DFT results

amorphous SiO2 with 4.1 OH per nm², reaction O-H* + SiMe2(nBu)(NMe2) → O-SiMe2(nBu)* + HNMe2 (SiMe2(nBu)(NMe2) = butyl(dimethylamino)dimethylsilane), 1.45 nm² cell / HSE06-D3(BJ)//r2SCAN+rVV10 (remark: not checked against measurements; one patch of a glass that a learned potential made; the gaseous product is hardly bound there; the slab has a lower form) / reaction energy (from the separated reactants to the adsorbed products) -1.39 eV
one CO molecule on free-standing monolayer h-BN with a ten-atom hole (two fused rings) whose 8 rim atoms each carry one H, the relaxed defect's two sides differ, and one is called the upper / HSE06-D3(BJ) on r2SCAN+rVV10 geometries (remark: r2SCAN+rVV10 missed its lab check on the few such cases measured) / adsorption energy (in its physisorption well on the upper side, negative if bound) -0.148 eV
H-covered Si(001)-2×1, strained by +3.0% in its plane, reaction GeH4(g) + H* → GeH3* + H2(g) (exchange with a surface group; the two bonds swap partners) at a surface Si atom, 2.51 nm² cell / transition-state theory on r2SCAN+rVV10 (remark: not checked against measurements; a lower path may exist) / log10 of the rate of crossing the barrier in s⁻¹ (from the gas at 1 Torr, per free site, 400 °C) -14.3 / log10 of the rate of crossing the barrier in s⁻¹ (from the gas at 1 Torr, per free site, 600 °C) -10.0 / log10 of the rate of crossing the barrier in s⁻¹ (from the gas at 1 Torr, per free site, 800 °C) -7.3 / log10 of the rate of crossing the barrier in s⁻¹ (from the gas at 1 Torr, per free site, 1000 °C) -5.4 / log10 of the rate constant of crossing the barrier in s⁻¹ (from the adsorbed state, 400 °C) -6.5
zinc-blende GaAs (F-43m), Be on Ga's site next to interstitial H, charge 0, C3v symmetry, local vibrational mode: the 2nd highest of 4, 2-fold degenerate / DFT (r2SCAN) / isotope shift of the harmonic wavenumber (D in place of the defect's H) -2.8 cm-1 / harmonic H/D wavenumber ratio (D in place of the defect's H) 1.005